{"compound": "pseudobrookite Sc2TiO5", "system": "temperature: 300", "method": "r2SCAN+U", "lattice thermal conductivity in its best direction at 300 K by the Boltzmann equation in r2SCAN+U [W/(m K)]": 11.02, "mean lattice thermal conductivity with one isotope of each element at 300 K by the Boltzmann equation in r2SCAN+U [W/(m K)]": 10.11, "share of the heat-carrying phonons' scattering that is by four-phonon collisions at 300 K by the Boltzmann equation in r2SCAN+U [%]": 7.3, "free path beyond which half of the heat is carried at 300 K by the Boltzmann equation in r2SCAN+U [nm]": 49.4, "lattice thermal conductivity along a at 300 K by the Boltzmann equation in r2SCAN+U [W/(m K)]": 10.41, "lattice thermal conductivity along b at 300 K by the Boltzmann equation in r2SCAN+U [W/(m K)]": 8.85}
{"compound": "monoclinic chromium titanium telluride CrTi3Te6", "space_group": "C2/m, No. 12", "system": "wavelength: 633, thickness: 10", "method": "DFT-r2SCAN", "mean absorption of a small sphere in water from 400 to 700 nm [μm² per μm³]": 14.3, "mean absorption of a small sphere in water from 700 to 1350 nm [μm² per μm³]": 7.3, "mean ε2 of the transitions between bands from 800 to 2500 nm": 19.2}
{"compound": "tetragonal silver mercury gallium sulfide AgHg2GaS4", "space_group": "I-42m, No. 121", "method": "DD-r2SCANH with spin-orbit coupling", "excess of the least direct gap over the band gap by DD-r2SCANH [eV]": 0.01}
{"compound": "Cu2ZnIn2S5", "space_group": "C2221", "method": "DFT-HSE06", "highest vibration at Γ, without the longitudinal shift, in HSE06 [cm⁻¹]": 344, "strength of the strongest infrared line in HSE06 [km/mol per formula unit]": 460, "strength per volume of all the infrared lines in HSE06 [km/mol per Å³]": 11.65, "share of the strongest infrared line in the strength of all, in HSE06 [%]": 19, "frequency of the strongest infrared line in HSE06 [cm⁻¹]": 233}
{"compound": "monoclinic lead zirconium oxide PbZrO4", "space_group": "P2/c, No. 13", "system": "temperature: 300", "method": "Boltzmann equation in r2SCAN", "mean lattice thermal conductivity in r2SCAN at 300 K [W/(m K)]": 8.86, "lattice thermal conductivity in its worst direction at 300 K by the Boltzmann equation in r2SCAN [W/(m K)]": 6.82, "ratio of the best direction's lattice thermal conductivity to the worst's at 300 K by the Boltzmann equation in r2SCAN": 1.52, "mean width of the phonons, as a share of their frequency, at 300 K by the Boltzmann equation in r2SCAN [%]": 1.75, "share of the lattice thermal conductivity that is tunnelling between modes at 300 K by the Boltzmann equation in r2SCAN [%]": 4.16}
{"compound": "Tl4ThSe4", "space_group": "C2/m", "method": "HSE06+D3", "computed band gap [eV]": 1.62}
{"compound": "monoclinic tin niobate (SnNb2O6)", "space_group": "C2/c, No. 15", "method": "DFT-r2SCAN", "highest vibration at Γ, without the longitudinal shift [cm⁻¹]": 893, "share of the strongest infrared line between 770 and 1250 cm⁻¹ in the strength of all [%]": 2, "strength of the strongest infrared line between 770 and 1250 cm⁻¹ [km/mol per formula unit]": 337, "strength per volume of all the infrared lines between 770 and 1250 cm⁻¹ [km/mol per Å³]": 2.87, "strongest infrared line between 770 and 1250 cm⁻¹ [cm⁻¹]": 860}
{"compound": "CaZnOS", "space_group": "P63mc", "method": "Boltzmann equation in r2SCAN", "share of the lattice thermal conductivity that is tunnelling between modes at 300 K by the Boltzmann equation in r2SCAN [%]": 1.62, "ratio of the best direction's lattice thermal conductivity to the worst's at 300 K by the Boltzmann equation in r2SCAN": 1.27, "lattice thermal conductivity in its worst direction at 300 K by the Boltzmann equation in r2SCAN [W/(m K)]": 6.00, "mean width of the phonons, as a share of their frequency, at 300 K by the Boltzmann equation in r2SCAN [%]": 1.71, "mean lattice thermal conductivity at 300 K by the Boltzmann equation in r2SCAN [W/(m K)]": 7.09, "mean lattice thermal conductivity in r2SCAN at 300 K in grains of 20 nm [W/(m K)]": 3.19}